Calculations on an O atom (neighbours Ga at 1.81 Å (which has 3 O), Zn at 1.96 Å (4 O), In at 2.07 Å (5 O); 2.7 Å from the defect) at an O vacancy (charge +1; the missing O was bonded to 2 In, 1 Ga and 1 Zn; nearest metals Zn at 1.7 Å, Ga at 1.9 Å, In at 2.3 Å, In at 2.7 Å and Zn at 3.8 Å) in low-density a-InGaZnO4 (ρ = 5.53 g/cm³) with r2SCAN (remark: not checked against measurements; a learned potential made the glass; this form is never the stable one in HSE06) yield a one-third of the trace of the ¹⁷O hyperfine tensor of -26.9 MHz, a ¹⁷O hyperfine coupling A_xx (smallest-magnitude principal value) of -13.2 MHz, an intermediate-magnitude principal component of the oxygen-17 hyperfine interaction of -13.5 MHz and a largest-magnitude ¹⁷O A-tensor principal component of -53.9 MHz. Calculations on gaseous OsOF (name: fluorooxoosmium) with r2SCAN-D4//ωB97X-D3(BJ) (remark: not checked against measurements; a ground state's spin is unsure) yield an adiabatic ionisation potential (AIP) of 9.30 eV.